Crystal & Theory & Remark & Result \\
\hline
loss of one H atom from adsorbed CHCHCHCCHC to the Rh(111) surface, leaving CCHCHCCHC* and H* & harmonic transition-state theory on rev-vdW-DF2 & this method missed its lab check on barriers & log₁₀ of the forward rate constant k$_f$ (s⁻¹) at 200 °C 10.7; log₁₀ of the forward rate constant k$_f$ (s⁻¹) at 300 °C 11.1; log₁₀ of the forward rate constant k$_f$ (s⁻¹) at 400 °C 11.5; common logarithm of the rate constant of the back reaction in s⁻¹ per site, at 300 °C and unit coverages 8.0 \\
the reaction Ta(CH3O)3(NH3)* → Ta(CH3O)2(NH3)* + CH3O* on N-terminated ε-TaN(10-11) & rev-vdW-DF2 & this method puts whole depositions too far uphill & ΔE$_{rxn}$ (species adsorbed separately) -0.57 eV \\